{"formula": "RhTeBr", "sg": "No. 156", "case": "nanosheet, 4 monolayers", "xc": "MGGAC", "theoretical band gap Eg [eV]": 0.00}